Computed values

amorphous InGaZnO_x (In/Ga/Zn molar ratio 4/2/3), O atom (neighbours Ga at 1.92 Å (which has 4 O), Zn at 1.94 Å (4 O), Ga at 1.98 Å (5 O), In at 2.63 Å (5 O); 3.35 Å from the defect) at an O vacancy (charge 0; the missing O was bonded to 2 In and 1 Ga; nearest metals Ga at 1.4 Å, In at 1.8 Å, In at 2.3 Å, Zn at 2.7 Å and Zn at 3.4 Å)
functional: HSE06 on r²SCAN geometries
remark: such values missed their lab check; a learned potential made the glass; the sign means little, as η is near 1
nuclear quadrupole coupling constant C_Q of ¹⁷O: -2.88 MHz
η (EFG): 0.95

GaN(0001) with an overlayer of Al2O3, O atom (bonded to 3 Al at 1.81 to 1.94 Å; 2.1 Å from the defect's centre; 4.7 Å into the amorphous Al2O3 from the interface at the Ga face (0001) of GaN) at an O vacancy (charge 0; 4.8 Å into the amorphous Al2O3 from the interface at the Ga face (0001) of GaN) in a stack
functional: HSE06 ΔSCF
remark: atoms' shifts narrowly missed their lab check; one small model of the interface; the glass has partly ordered
XPS binding-energy shift of O 1s from the same atom's defect-free value: 0.90 eV

Mo(110) with a terrace Cl coverage of 0.9 nm⁻², etch step *MoCl2 + *Cl → MoCl3(g) (the Mo is an adatom, and takes Cl from the terrace), surface area of 1.12 nm² per cell
functional: RPBE//r²SCAN+rVV10
remark: not checked against measurements; other bonds change too
reaction energy to the adsorbed products, before desorption: 0.36 eV

NH2 adsorbed on Ir(211) with a precoverage of 9.1 NH nm⁻², in-plane cell area 1.09 nm²
functional: r²SCAN+rVV10//rev-vdW-DF2
remark: the same calculation in rev-vdW-DF2 missed its lab check on clean surfaces; the layer rearranges into a higher form than its reference, and a lower one may exist
reaction energy of formation from gaseous NH3 and gaseous H2: -0.29 eV
change in adsorption energy relative to the clean surface (positive = weaker binding): 1.14 eV

gaseous Al(vinyl), name: vinylaluminium
functional: binary-encounter-Bethe (BEB) theory on Hartree-Fock orbitals with an ωB97M-V threshold
remark: not checked against measurements
electron-impact TICS at 8 eV: 0.0288 Å²
electron-impact TICS at 10 eV: 0.792 Å²
electron-impact TICS at 12 eV: 1.70 Å²
electron-impact TICS at 15 eV: 3.10 Å²
electron-impact TICS at 20 eV: 5.07 Å²
electron-impact TICS at 30 eV: 7.44 Å²

Pt2Al3 (P-3m1)
functional: rev-vdW-DF2
remark: not checked against measurements
ΔG_f(200 °C), harmonic approximation: -0.972 eV/atom
ΔG_f(300 °C), harmonic approximation: -0.968 eV/atom
ΔG_f(400 °C), harmonic approximation: -0.965 eV/atom

clean NiAl(110), Mo atom (bonded to 6 C) of intact adsorbed Mo(CO)6, adsorbed at an areal density of 1.08/nm²
functional: r²SCAN on r²SCAN+rVV10 geometries
remark: at best metastable, as a reacted form is lower
ground-state q_Bader(Mo): 1.33 e
Mo Bader charge (core-hole state, incl. hole charge): 1.01 e
number of electrons gained by the adsorbate on core-hole formation from Bader analysis, which overestimates the charge transfer: 0.92

[La(HO2)3(H2O)3]⁰(aq), roughly tricapped trigonal prismatic, singlet, ligand bound by 3 O and 3 OH, protonated at coordinated O ×3; ligand, in any protonation state: peroxide
functional: B3LYP-D4/C-PCM with no outer waters
La–O(ligand) bond length: 2.452 Å
shortest bond length from La to the ligand's OH: 2.655 Å
longest bond length from La to the ligand's OH: 2.662 Å
shortest La–OH2 bond length: 2.702 Å
longest La–OH2 bond length: 2.708 Å